Relaxed structures from a DFT study of Si2Cl6 adsorbed on Si-terminated NbSi2(10-12) precovered with 3.3 N(CH3)2 per nm²

They can include metastable forms and reference structures, such as a clean host or a free molecule. Learned potentials proposed many of the starting structures, and made any amorphous part.

A slab (C10Cl6H30N5Nb27Si62), relaxed in rev-vdW-DF2 with the first 45 atoms held:
140
Lattice="14.3393 0 0 -4.658 10.7008 0 0 0 30" pbc="T T F"
Si 10.837 1.617 6
Si 6.56 2.243 6.037
Si -0.275 5.184 6
Si 9.787 5.81 6.037
Si 2.952 8.751 6
Si -1.325 9.377 6.037
Si 13.782 0.504 6.487
Si 2.67 4.071 6.487
Si 5.897 7.638 6.487
Nb 8.364 0.541 6.881
Si 4.105 1.081 6.863
Nb 11.592 4.108 6.881
Si 7.332 4.648 6.863
Nb 0.479 7.674 6.881
Si 10.559 8.215 6.863
Nb 0.284 2.986 7.313
Nb 3.511 6.553 7.313
Nb 6.738 10.12 7.313
Nb 1.702 0.082 7.744
Nb 4.929 3.648 7.744
Nb 8.156 7.215 7.744
Si 9.119 3.031 7.763
Si -1.993 6.598 7.763
Si 1.234 10.165 7.763
Si 12.238 1.901 8.138
Si 1.126 5.468 8.138
Si 4.353 9.035 8.138
Si 6.803 2.023 8.588
Si 2.526 2.649 8.626
Si 10.03 5.59 8.588
Si 5.753 6.216 8.626
Si -1.082 9.157 8.588
Si 8.981 9.783 8.626
Si 9.748 0.911 9.076
Si -1.364 4.478 9.076
Si 1.863 8.045 9.076
Nb 4.331 0.947 9.47
Si 0.071 1.487 9.451
Nb 7.558 4.514 9.47
Si 3.298 5.054 9.451
Nb 10.785 8.081 9.47
Si 6.525 8.621 9.451
Nb 10.589 3.393 9.901
Nb -0.523 6.96 9.901
Nb 2.704 10.526 9.901
Nb 12.019 0.492 10.294
Si 5.085 3.414 10.297
Nb 0.89 4.057 10.269
Si 8.346 7.018 10.343
Nb 4.12 7.625 10.279
Si -2.81 10.573 10.335
Si 8.225 2.287 10.702
Si 11.436 5.85 10.737
Si 0.321 9.421 10.703
Si 1.724 6.588 11.109
Si 4.941 10.166 11.105
Si 2.715 2.428 11.222
Si 12.821 3.061 11.182
Si 5.921 5.995 11.235
Si 9.187 9.579 11.359
Si 5.695 1.312 11.725
Si 8.939 4.895 11.802
Si -2.228 8.472 11.822
Nb 0.301 1.411 12.018
Nb 3.542 4.924 12.013
Nb 6.742 8.514 11.983
Si 10.431 1.869 12.167
Si -0.683 5.45 12.157
Si 2.525 9.025 12.168
Nb 3.343 0.217 12.41
Nb 6.553 3.739 12.36
Nb 9.776 7.331 12.533
Si 1.191 3.943 12.841
Si 12.317 0.374 12.92
Nb 7.944 0.807 12.85
Nb 11.224 4.362 12.908
Si 4.405 7.53 12.887
Nb 0.091 7.96 12.857
Si 4.135 2.647 13.185
Si 7.214 6.283 13.293
Si -3.705 10.001 13.428
Si 8.844 3.133 13.544
Si 2.117 6.523 13.502
Si 5.306 10.08 13.489
Si -2.193 6.699 13.599
Si 0.946 10.322 13.591
Si -0.955 3.158 13.858
N -1.046 7.476 14.823
N 6.763 0.281 14.855
N 9.897 3.597 14.944
H 6.401 4.094 14.937
N 6.594 6.187 14.931
H 10.951 1.736 14.971
H 1.515 2.263 14.987
Cl 9.431 7.501 14.98
H 2.933 9.03 15.106
H -1.836 9.438 15.055
H 5.713 2.093 15.204
H -0.194 5.559 15.219
H 6.795 8.25 15.334
N -0.35 3.133 15.497
H 4.94 4.961 15.487
C 6.049 4.976 15.506
H 8.737 5.283 15.536
C 10.369 2.376 15.643
C 6.38 1.402 15.734
C -0.432 6.491 15.743
C -1.421 8.623 15.66
C 2.686 9.914 15.707
C 6.336 7.351 15.764
C 0.935 2.586 15.863
H 5.245 7.534 15.864
H 9.516 1.796 16.041
C 9.362 4.505 15.976
H 7.281 1.95 16.056
H 0.498 6.918 16.155
H -0.522 9.005 16.174
Si 9.962 9.702 16.215
H 3.608 10.285 16.183
Cl 12.802 0.106 16.265
H 1.529 3.318 16.442
H 12.37 4.138 16.389
H -2.141 8.301 16.435
H 0.789 1.704 16.51
H 10.997 2.662 16.492
H 10.185 4.991 16.526
H 1.968 9.627 16.498
H 5.856 1.026 16.626
H 6.384 4.848 16.553
H -1.126 6.286 16.574
C -1.083 3.559 16.677
H 8.757 3.931 16.702
H 6.758 7.206 16.775
Cl 3.362 1.143 17.297
H 12.957 2.697 17.299
H -0.436 4.198 17.304
Cl 9.425 8.354 17.858
Si -2.905 10.675 17.977
Cl -1.913 9.252 19.13
Cl 0.681 1.14 19.32

A slab (C10H30N5Nb27Si60), relaxed in rev-vdW-DF2 with the first 45 atoms held:
132
Lattice="14.3393 0 0 -4.658 10.7008 0 0 0 30" pbc="T T F"
Si 10.837 1.617 6
Si 6.56 2.243 6.037
Si -0.275 5.184 6
Si 9.787 5.81 6.037
Si 2.952 8.751 6
Si -1.325 9.377 6.037
Si 13.782 0.504 6.487
Si 2.67 4.071 6.487
Si 5.897 7.638 6.487
Nb 8.364 0.541 6.881
Si 4.105 1.081 6.863
Nb 11.592 4.108 6.881
Si 7.332 4.648 6.863
Nb 0.479 7.674 6.881
Si 10.559 8.215 6.863
Nb 0.284 2.986 7.313
Nb 3.511 6.553 7.313
Nb 6.738 10.12 7.313
Nb 1.702 0.082 7.744
Nb 4.929 3.648 7.744
Nb 8.156 7.215 7.744
Si 9.119 3.031 7.763
Si -1.993 6.598 7.763
Si 1.234 10.165 7.763
Si 12.238 1.901 8.138
Si 1.126 5.468 8.138
Si 4.353 9.035 8.138
Si 6.803 2.023 8.588
Si 2.526 2.649 8.626
Si 10.03 5.59 8.588
Si 5.754 6.216 8.626
Si -1.082 9.157 8.588
Si 8.981 9.783 8.626
Si 9.748 0.911 9.076
Si -1.364 4.478 9.076
Si 1.863 8.045 9.076
Nb 4.331 0.947 9.47
Si 0.071 1.487 9.451
Nb 7.558 4.514 9.47
Si 3.298 5.054 9.451
Nb 10.785 8.081 9.47
Si 6.526 8.621 9.451
Nb 10.59 3.393 9.901
Nb -0.523 6.96 9.901
Nb 2.704 10.526 9.901
Nb 12.004 0.505 10.3
Si 5.079 3.42 10.298
Nb 0.89 4.063 10.308
Si 8.322 7.01 10.311
Nb 4.117 7.63 10.298
Si -2.8 10.557 10.306
Si 8.227 2.286 10.715
Si 11.445 5.851 10.73
Si 0.332 9.425 10.715
Si 1.722 6.615 11.143
Si 4.936 10.18 11.135
Si 2.716 2.446 11.229
Si 12.835 3.062 11.204
Si 9.177 9.578 11.212
Si 5.933 6.034 11.292
Si 5.707 1.33 11.725
Si -2.17 8.464 11.725
Si 8.979 4.888 11.754
Nb 0.318 1.374 12.008
Nb 3.553 4.948 12.018
Nb 6.781 8.541 11.984
Si 10.398 1.89 12.185
Si -0.697 5.455 12.2
Si 2.533 9.026 12.191
Nb 3.329 0.229 12.388
Nb 6.557 3.774 12.355
Nb 9.803 7.362 12.381
Si 12.234 0.322 12.891
Nb 7.951 0.834 12.889
Si 1.118 3.813 12.946
Nb 11.224 4.354 12.912
Si 4.369 7.436 12.923
Nb 0.074 7.974 12.888
Si 4.139 2.672 13.178
Si -3.757 9.784 13.161
Si 7.373 6.309 13.284
Si 1.819 6.203 13.52
Si 5.142 9.869 13.521
Si 8.796 3.229 13.586
Si -2.291 6.768 13.595
Si 0.926 10.339 13.577
Si 12.976 2.527 13.829
N 6.698 0.32 14.874
N 9.935 3.829 14.901
N -1.188 7.561 14.855
N 6.927 6.379 14.981
H -2.086 9.487 15.033
H 5.788 2.22 15.124
H 6.069 4.462 15.082
H 10.479 1.785 15.219
H -0.314 5.669 15.243
H 9.391 5.868 15.165
H 7.791 8.279 15.246
H 2.823 9.058 15.174
H 13.552 0.005 15.256
N 13.415 2.097 15.483
C 6.245 1.43 15.73
C 6.111 5.396 15.662
C -1.661 8.698 15.666
C 10.268 2.695 15.796
C 9.665 4.994 15.762
H 5.066 5.748 15.791
C -0.61 6.573 15.787
C 7.123 7.58 15.77
C 2.576 9.957 15.755
C 13.853 0.798 15.954
H 6.16 8.104 15.96
H 0.617 0.746 16.07
H -1.154 4.066 16.154
H -0.806 9.126 16.218
H 7.11 1.855 16.268
H 10.582 5.232 16.331
H 0.284 7 16.273
H 3.488 10.32 16.256
H 11.151 2.944 16.399
C -0.614 3.151 16.426
H -2.429 8.37 16.392
H 5.502 1.078 16.471
H 9.42 2.494 16.479
H 0.473 3.384 16.452
H 8.855 4.774 16.483
H 1.827 9.686 16.524
H -1.348 6.304 16.569
H 6.521 5.169 16.666
H 7.569 7.33 16.753
H 13.396 0.579 16.938
H -0.917 2.861 17.45
